Simulation summary

| Crystal | Symmetry | Case | Functional | Remark | Result | measured |
|---|---|---|---|---|---|---|
| β-cristobalite-type GeO2 | I-42d | - | DFT (PBEsol) | doubtful | orientationally averaged effective hole mass (harmonic average) 2.813 m_e | - |
| InP | - | -1.2% axial strain in the [110] direction | DFT (PBEsol) | - | density 4.804 g cm⁻³; mean nearest-neighbour (NN) spacing 2.536 angstrom; min. P–1NN distance 2.536 angstrom; distance from P to its farthest first-shell neighbor 2.542 angstrom; mean lateral strain ε_lat 0.340 % | unstrained InP (F-43m): density 4.79 g/cm³ (theoretical density) |